Computed values

With r²SCAN, we obtain for Co2SiB2 (space group Immm) (remark: the magnetic order is undecided) a largest atomic moment of 0.41 μB, a magnetisation of 0.00 T, a size of the spin polarisation at Fermi level of 0.00 % and a lead of parallel spins over the best other order of -1 meV per magnetic atom.